Computed values

adsorbate-free Mo (110) facet, surface Mo atom (bonded to 10 Mo, and to W and Cl of the adsorbate; level with the adsorbate-free surface's top heavy atom; one of 2 alike) beside the adsorbed product of the step WCl5 → WCl4* + Cl*, coverage 0.89 per nm² by r²SCAN on r²SCAN+rVV10 geometries (remark: the product may have lower forms) → Bader atomic charge q(Mo) in the electronic ground state 0.18 e, final-state Bader charge of Mo, including the core-hole charge -0.30 e